DFT results

The Ru_Si defect in Si2CN4 (silicon carbodiimide nitride) (space group Aea2) was studied in r²SCAN, where its shortest Ru–N bond length, q = +1 equals 1.85 Å, its Δr(Ru) from the lattice site, q = +1 equals 0.20 Å, its shortest Ru–N bond length, q = 0 equals 1.88 Å, its Δr(Ru) from the lattice site, q = 0 equals 0.26 Å, its shortest Ru–N bond length, q = -1 equals 1.98 Å and its Δr(Ru) from the lattice site, q = -1 equals 0.37 Å.